First-principles data

Crystal, Space group, System, Functional, Formation energy [eV/atom]
hexagonal MgV6Sn6, "P6/mmm, no. 191", -, DFT (r2SCAN), -0.1
monoclinic NaMoClF3, "Cc, no. 9", -, DFT (r2SCAN), -2.3
tetragonal MnFe2S4, "I-4, no. 82", -, DFT-PBE, -0.4
monoclinic Cs2AuTaS4, "C2, no. 5", -, r²SCAN+rVV10, -1.2
monoclinic NiFeSe4, "P21/c, no. 14", -, r²SCAN+rVV10, -0.3
ReNF, Pmn21, no spin, DFT (r2SCAN), -0.9
MnFeAlO4, Imma, -, r²SCAN+U, -2.4
orthorhombic RbU2O6, "Pmc21, no. 26", -, DFT (r2SCAN), -3.2
AgBa2InO4, P4/mmm, -, r²SCAN+rVV10, -2.1
orthorhombic CdMnV2O6, "Pmma, no. 51", -, PBE+U, -2.2
cubic HfCo3, "Pm-3m, no. 221", -, DFT (r2SCAN), -0.1
triclinic RbPdAuCl4, "P-1, no. 2", -, DFT (r2SCAN), -1.0
tetragonal ThTl2In, "P4/mmm, no. 123", -, DFT (r2SCAN), -0.3
half-Heusler YbAuBi, -, -, DFT (r2SCAN), -0.8
tetragonal KAgF4, "I4/mcm, no. 140", -, r²SCANh, -1.9
monoclinic La2LuAlO6, "C2/m, no. 12", -, DFT (r2SCAN), -3.6